We ran transition-state theory on r2SCAN+rVV10 on the reaction [C6H5N]H* + Hf(NMe2)4 → [C6H5N]Hf(NMe2)3* + HNMe2 (Hf(NMe2)4 = tetrakis(dimethylamido)hafnium) at a full inhibitor layer of aniline (bound by aniline → C6H6N* + ½ H2; 2.6 per nm²) on Mo (110), bare (surface cell area 1.54 nm², p = 10 Pa) (remark: not checked against measurements; with estimated vibrations) and found that its log10 of the net rate per site in s⁻¹, ignoring competing reactions (150 °C) is -10.9, its log10 of the net rate per site in s⁻¹, ignoring competing reactions (250 °C) is -10.0 and its log10 of the net rate per site in s⁻¹, ignoring competing reactions (350 °C) is -9.4.

When the reaction O-H* + MoO2Cl2 → O-MoO2Cl* + HCl at a full inhibitor layer of butylphosphonic acid (bound by BuPO3H2 + OH* → PC4H10O3* + H2O; 5.4 per nm²) on a-Al2O3 with an OH site density of 7.2 sites/nm² (surface cell area 1.11 nm², p = 10 Pa) is calculated with transition-state theory on HSE06-D3(BJ)//r2SCAN+rVV10 (remark: not checked against measurements; from a constrained structure, not a true saddle; one patch of a glass that a learned potential made; the final products' energy is unknown; the reference layer relaxed to a lower form; the slab has a lower form; with estimated vibrations), the log10 of the net rate per site in s⁻¹, ignoring competing reactions (250 °C) is -51.3, the log10 of the net rate per site in s⁻¹, ignoring competing reactions (400 °C) is -39.9 and the log10 of the net rate per site in s⁻¹, ignoring competing reactions (550 °C) is -32.6.

We ran transition-state theory on r2SCAN+rVV10 on the reaction Ru(tmm)(CO)3 → Ru(tmm)(CO)2* + CO (Ru(tmm)(CO)3 = tricarbonyl(trimethylenemethane)ruthenium) at a full inhibitor layer of (dimethylamino)dimethyl(octyl)silane (bound by SiMe2(nOct)(NMe2) + H* → SiC10H23* + C2H7N; 0.7 per nm²) on methylated amorphous SiO2 (a model of SiOCH), with 2.8 Si-CH3 and 1.4 OH per nm² (1.45 nm² cell, gas at 10 Pa) (remark: not checked against measurements; one patch of a glass that a learned potential made; the slab may have a lower form; with estimated vibrations) and found that its log10 of the net rate per site in s⁻¹, ignoring competing reactions (150 °C) is -18.4, its log10 of the net rate per site in s⁻¹, ignoring competing reactions (250 °C) is -15.0 and its log10 of the net rate per site in s⁻¹, ignoring competing reactions (350 °C) is -12.7.

When the reaction RuO4 → RuO3* + O* at a full inhibitor layer of isopropanol (bound by iPrOH → C3H7O* + ½ H2; 3.8 per nm²), less one molecule per cell, on Ru (0001), bare (surface cell area 1.57 nm², p = 10 Pa) is calculated with transition-state theory on optB88-vdW//r2SCAN+rVV10 (remark: not checked against measurements; an unconfirmed saddle; its electronic state is in doubt; with estimated vibrations), the log10 of the net rate per site in s⁻¹, ignoring competing reactions (150 °C) is 4.3, the log10 of the net rate per site in s⁻¹, ignoring competing reactions (250 °C) is 4.2 and the log10 of the net rate per site in s⁻¹, ignoring competing reactions (350 °C) is 4.2.

When the reaction [C5H7O2]* + Hf(NEtMe)4 → NEtMe* + [C5H7O2]Hf(NEtMe)3 (Hf(NEtMe)4 = tetrakis(ethylmethylamido)hafnium) at a full inhibitor layer of acetylacetone (enol) (bound by Hacac + NH2* → C5H7O2* + NH3; 3.4 per nm²) on amorphous Si3N4 with 4.3 NH2 and 4.3 NH per nm² (1.16 nm² cell, gas at 10 Pa) is calculated with transition-state theory on optB88-vdW//r2SCAN+rVV10 (remark: not checked against measurements; from a constrained structure, not a true saddle; its edge-sharing tetrahedra may be unusually reactive; one patch of a glass that a learned potential made; other bonds change too; the final products' energy is unknown; the slab has a lower form; with estimated vibrations), the log10 of the net rate per site in s⁻¹, ignoring competing reactions (150 °C) is -61.5, the log10 of the net rate per site in s⁻¹, ignoring competing reactions (250 °C) is -50.7 and the log10 of the net rate per site in s⁻¹, ignoring competing reactions (350 °C) is -43.3.

We ran transition-state theory on r2SCAN+rVV10 on the reaction AlMe3 → C3H8Al* + H* (by C-H scission, on the surface's metal atoms; AlMe3 = trimethylaluminium) on pristine (100) surface of TiN (surface cell area 1.16 nm², p = 10 Pa) (remark: this method missed its lab check on sticking probabilities; assumes that the H is carried off) and found that its log10 of the net rate per site in s⁻¹, ignoring competing reactions (150 °C) is -8.0, its log10 of the net rate per site in s⁻¹, ignoring competing reactions (250 °C) is -4.1, its log10 of the net rate per site in s⁻¹, ignoring competing reactions (350 °C) is -1.4 and its log10 of the net rate per site in s⁻¹, ignoring competing reactions (450 °C) is -0.1.

We ran transition-state theory on HSE06-D3(BJ)//r2SCAN+rVV10 on the reaction SiMe2(nBu)(NMe2) → SiMe2(nBu)* + NMe2* (SiMe2(nBu)(NMe2) = butyl(dimethylamino)dimethylsilane) on a-HfO2 with an OH site density of 6.7 sites/nm² (surface cell area 1.19 nm², p = 10 Pa) (remark: r2SCAN+rVV10 missed its lab check on sticking probabilities; a lower path may exist; crowded by its periodic images; one patch of a glass that a learned potential made; the product can fall back, so it assumes a further step that takes 1 s; with estimated vibrations) and found that its log10 of the net rate per site in s⁻¹, ignoring competing reactions (150 °C) is -21.0, its log10 of the net rate per site in s⁻¹, ignoring competing reactions (250 °C) is -19.3, its log10 of the net rate per site in s⁻¹, ignoring competing reactions (350 °C) is -19.0 and its log10 of the net rate per site in s⁻¹, ignoring competing reactions (450 °C) is -18.8.

We ran transition-state theory on rev-vdW-DF2//r2SCAN+rVV10 on the reaction HfCp(NMe2)3 → C11H22HfN3* + H* (by C-H scission; HfCp(NMe2)3 = (cyclopentadienyl)tris(dimethylamido)hafnium) at a full inhibitor layer of trichloro(propyl)silane (bound by Si(nPr)Cl3 → SiC3H7Cl2* + Cl*; 2.0 per nm²), less one molecule per cell, on Cu (111), bare (surface cell area 1.48 nm², p = 10 Pa) (remark: not checked against measurements; an unconfirmed saddle; assumes that the H is carried off; the inhibitors move aside, over an unknown barrier; with estimated vibrations) and found that its log10 of the net rate per site in s⁻¹, ignoring competing reactions (150 °C) is 4.1, its log10 of the net rate per site in s⁻¹, ignoring competing reactions (250 °C) is 3.7 and its log10 of the net rate per site in s⁻¹, ignoring competing reactions (350 °C) is 2.8.

We ran transition-state theory on r2SCAN+rVV10 on the reaction [C2H6N]* + HfCp2Cl2 → Cl* + [C2H6N]Hf(C5H5)2Cl (HfCp2Cl2 = dichlorobis(cyclopentadienyl)hafnium) at a full inhibitor layer of bis(dimethylamino)dimethylsilane (bound by SiMe2(NMe2)2 → SiC4H12N* + C2H6N*; 1.3 per nm²) on W (110), bare (surface cell area 1.48 nm², p = 10 Pa) (remark: not checked against measurements; from a constrained structure, not a true saddle; with estimated vibrations) and found that its log10 of the net rate per site in s⁻¹, ignoring competing reactions (150 °C) is -17.9, its log10 of the net rate per site in s⁻¹, ignoring competing reactions (250 °C) is -14.8 and its log10 of the net rate per site in s⁻¹, ignoring competing reactions (350 °C) is -12.7.

When the reaction O-H* + Ru(tmm)(CO)3 → O-Ru(CO)3(tmm·H)* (Ru(tmm)(CO)3 = tricarbonyl(trimethylenemethane)ruthenium) at a full inhibitor layer of (dimethylamino)trimethylsilane (bound by SiMe3(NMe2) + H* → SiC3H9* + C2H7N; 2.5 per nm²), less one molecule per cell, on a-Si2N2O with NH2, OH and NH surface densities of 1.7, 3.4 and 3.4 nm⁻² (surface cell area 1.18 nm², p = 10 Pa) is calculated with transition-state theory on r2SCAN+rVV10 (remark: not checked against measurements; its edge-sharing tetrahedra may be unusually reactive; one patch of a glass that a learned potential made; the product can fall back, so it assumes a further step that takes 1 s; the slab has a lower form; with estimated vibrations), the log10 of the net rate per site in s⁻¹, ignoring competing reactions (150 °C) is -20.8, the log10 of the net rate per site in s⁻¹, ignoring competing reactions (250 °C) is -19.4 and the log10 of the net rate per site in s⁻¹, ignoring competing reactions (350 °C) is -18.5.